DFT-PBEsol gives YAgGa (C2/m, no. 12) a density of states within about 0.2 eV of the Fermi energy of 0.500 states/eV per atom, a modulus of rigidity (Hill average) of 43.59 GPa, a Young's modulus E in the Hill approximation of 112.0 GPa, a Voigt-Reuss-Hill Poisson ratio ν_VRH of 0.285, an isotropic aggregate VP of 4.476 km/s and a shear sound speed (polycrystalline) of 2.454 km/s.

r²SCAN+D3(BJ) predicts that TiSnTaS6 (P3m1) (+0.5% uniaxial strain along [11-20]) has a density of states within about 0.2 eV of the Fermi energy of 0.304 states/eV per atom, a strain energy per atom of 0.234 meV/atom and a uniaxial tensile stress (negative in compression) of 0.715 GPa.

DFT (LDA) gives TiMo4Al (C2/m, no. 12) (+0.75% axial strain in the [001] direction) a density of states within about 0.2 eV of the Fermi energy of 0.828 states/eV per atom.

SCAN+rVV10 gives NbWPtCu (Pmm2, no. 25) a density of states within about 0.2 eV of the Fermi energy of 0.634 states/eV per atom and a ⟨vF⟩ of 4.086 10⁵ m/s.